## barium silver scandium sulfide (BaAg2Sc2S5) (space group P4/mmm)
r²SCAN results
density ρ: 4.06 g/cm^3
ΔE vs. competing phases: 172 meV/atom
cohesive energy: 4.53 eV atom⁻¹

## RaAg2GeTe4 (space group I222)
r²SCAN results
magnetic moment per atom: 0.00 Bohr magnetons per atom

## barium iron oxide (Ba4Fe4O9) (space group Fmmm)
r²SCAN+U results
cell volume per atom: 15.4 Å3/atom

## sodium gallium oxide (Na5GaO4) (space group Pmmn)
r²SCAN results
density ρ: 2.96 g/cm^3
ΔE vs. competing phases: -1 meV/atom
cohesive energy: 3.66 eV atom⁻¹
observed: Na5GaO4 (orthorhombic, Pbca): density 3.04 g/cm³

## rubidium ruthenium bromide (RbRuBr6) (space group R-3m)
r²SCAN+rVV10 results
density ρ: 4.49 g/cm^3
cohesive energy: 2.77 eV atom⁻¹

## Hf7Ti3O20 (space group P-1)
HSE results
calculated band gap: 4.61 eV

## Co2Ga2Se2S3 (space group C2)
r²SCAN results
heat of formation: -0.61 eV atom⁻¹

## orthorhombic V2C
GGA-PBE results
density ρ: 5.77 g/cm^3
ΔE vs. competing phases: -56 meV/atom
cohesive energy: 6.70 eV atom⁻¹
Fermi-level density of states: 0.52 per eV per atom
observed: V2C (phase not stated): density 5.665 g/cm³ (X-ray)